Calculated properties

1. LiC (space group Immm), (100) in-plane biaxial strain of -2.25%: GLLB-SC CBM effective mass 0.75 m₀
2. NiPS3 (nickel phosphorus trisulfide) (space group C2/m), (001) in-plane biaxial strain of -0.5%: LDA (remark: doubtful: the gap is so narrow that the bands may be inverted) CBM effective mass 1.17 m₀
3. ScLuSi2Se7 (space group C2), at 8 gigapascals: GGA-PBEsol CBM effective mass 0.40 m₀
4. Li4Cl3Br (space group C2/m), +2.4% biaxial strain in the (010) plane, other dimensions held: GGA-PBEsol CBM effective mass 0.44 m₀
5. In4Se3S (space group P3m1): LDA (remark: doubtful: the gap is so narrow that the bands may be inverted) CBM effective mass 0.06 m₀
6. Al3AsSb2 (space group P-4m2): AM05 CBM effective mass 0.12 m₀
7. fluorite cadmium fluoride: PBE+D3 CBM effective mass 0.38 m₀; vs experiment: electron mass 0.4 m_e
8. Zn5SSe2Te2 (space group R3m), +1.2% uniaxial strain along [11-20]: PBE+D3(BJ) CBM effective mass 0.08 m₀
9. InS (indium monosulfide), 2D slab: LDA CBM effective mass 0.23 m₀
10. SnTiPbSrO6 (space group Pmmm): LDA+U CBM effective mass 0.40 m₀
11. delafossite CuInO2 (space group R-3m): r²SCAN CBM effective mass 0.49 m₀
12. GaB5N6 (space group P-62m): SCAN (remark: doubtful) CBM effective mass 1.05 m₀
13. BiF3 (bismuth trifluoride) (space group Fm-3m): LDA CBM effective mass 0.50 m₀
14. Sc2GaIn3N6 (space group Cm), -2% biaxial strain in the (100) plane: GGA-PBE CBM effective mass 0.20 m₀
15. Ga3AlN4 (space group Pm), at 4 GPa: GGA-PBEsol CBM effective mass 0.22 m₀
16. CdPb3S4 (space group R-3m), (0001) in-plane biaxial strain of +3%: GGA-PBE CBM effective mass 0.20 m₀